First-principles data

GW (G₀W₀@HSE06) run on Cs3TlGa2O6 [C2/m] finished: theoretical band gap = 3.44 eV
MACE-MPA-0 (machine-learned potential) run on MnGaB [Cmmm] finished: shear modulus (Hill average) = 84.80 GPa, Young's modulus (Hill average) = 216.0 GPa, Poisson's ratio (Hill average) = 0.274, longitudinal speed of sound in a polycrystal = 6.330 km/s, transverse speed of sound in a polycrystal = 3.534 km/s, elastic Debye temperature = 526.0 K
r²SCAN run on Fe4Co3NiB4 [Amm2], neutral Co vacancy (VCo) (next to 4 B, 4 Co, 4 Fe and 3 Ni), 36-atom supercell, referenced to the pure elements finished: defect formation energy = 1.76 eV
GGA-PBEsol run on TiNbVSn [F-43m], (110) facet, slab thickness = 9.1 Å finished: surface energy = 1.92 J/m2
r²SCAN+SOC run on SrAu2ZnSn [I-4m2], (100) facet, slab thickness = 6.6 Å finished: work function = 3.84 eV
TM run on Ag3Cu, (0001) thin film, t ≈ 9 Å, outermost Ag atoms replaced with Mg finished: work function = 4.18 eV
HSE03 run on BaCoTaO5 [C2/c], (010) facet, slab thickness = 9.5 Å finished: largest spin moment on one atom = 3.189 μB
vdW-DF-cx run on MgAu2Ga [P63/mmc], (10-10) surface, 3.8 Å film (remark: doubtful: it includes the strain energy of another functional's geometry) finished: surface energy = 1.51 J/m2
r²SCAN run on EuRu2As2, (101) thin film, t ≈ 8 Å, outermost As atoms replaced with Si finished: density of states within about 0.2 eV of the Fermi level = 0.902 states/eV per atom, spin polarisation near the Fermi level = 58.20 %, largest spin moment on one atom = 6.477 μB
GGA-PBEsol run on PbCuF4 [C2/m], (100) facet, slab thickness = 11.7 Å finished: surface energy = 0.25 J/m2
HSE12 run on Cd2Zn2SeTe3 [P-4m2], substitutional Mg impurity at the Cd site (MgCd), site fraction 1/8 finished: theoretical widest gap near the Fermi level = 2.029 eV, theoretical gap between filled and empty levels = 2.029 eV
r²SCAN run on Sr2Ag6In [P-3m1], (10-10) facet, slab thickness = 15.9 Å finished: mean distance to the nearest neighbour = 2.902 Å, distance between the film's outermost nuclei = 14.46 Å, shortest distance between two atoms = 2.729 Å
PBEsol+DMFT run on TiNiP [Pnma], (001) facet, slab thickness = 6.9 Å finished: largest lasting moment of a d shell in the paramagnet = 0.618 μB, largest instantaneous moment of a d shell = 1.714 μB, mass enhancement of the quasiparticles = 1.478
HSE run on post-perovskite CaIrO3, substitutional Fe impurity at the Ir site (FeIr), site fraction 1/6 (remark: doubtful: the cells may be in different spin or electronic states, so their differences needn't come from the stated change) finished: density of states within about 0.4 eV of the Fermi level = 0.025 states/eV per atom
HSE run on YRuAl11 [P-1], neutral interstitial N atom (N_i), supercell of 26 atoms finished: density of states within about 0.4 eV of the Fermi level = 0.313 states/eV per atom
SevenNet-l3i5 (machine-learned potential) run on Mg4Pb4TeS3Se4 [P1] finished: bulk modulus = 45 GPa
PBEsol+DMFT run on CoMnS3 [P21/m], (100) facet, slab thickness = 11.3 Å finished: theoretical band gap = 0.00 eV
r²SCAN run on Cu2CdGeTe4 [I-42m], Re substituting for Cd, 1 in 4 finished: substitution energy = 3.47 eV
HSE run on Li2TiF6 [P-31m] finished: theoretical widest gap near the Fermi level = 6.901 eV, theoretical gap between filled and empty levels = 6.901 eV
r²SCAN run on Mg2CdHgTeSe3 [P1] finished: bulk modulus = 47 GPa
r²SCAN run on AgCrP2S6 [P2/c] (remark: not the ground state) finished: net moment = 0.30 μB/atom
r²SCAN run on Y2HfP3 [I4/mmm], neutral antisite Hf on the Y sublattice (HfY), supercell of 30 atoms finished: mean outward shift of the defect site's first shell of neighbours = -0.095 Å, largest shift of a host atom = 0.102 Å
MS1 run on GeBiSbTe4 [Pm] finished: theoretical band gap = 0.29 eV; vs experimental value: GeBiSbTe4 (trigonal, R-3m): band gap = 0.2 eV
optB88-vdW run on A15 Mo3Ir finished: density of states within about 0.4 eV of the Fermi level = 1.095 states/eV per atom